First-principles data

According to PET-OMat-S (machine-learned potential), W₈Cr (I4/mmm) (remark: without LO-TO splitting) has a highest Γ-point phonon frequency of 253 cm⁻¹.